DFT results

When an O atom (bonded to 3 Ga at 1.85 to 1.93 Å) in low-density a-InGaZnO4 model with ρ = 5.53 g·cm⁻³ (defect-free, quenched sample 3) is calculated with LAK on r²SCAN geometries (remark: such values missed their lab check; a learned potential made the glass), the electric quadrupole coupling constant C_Q of the O-17 nucleus is 5.60 MHz.